{"formula": "Y2Mn2AlSb", "sg": "No. 38", "xc": "DFT-r2SCAN", "net moment [μB per atom]": 1.18}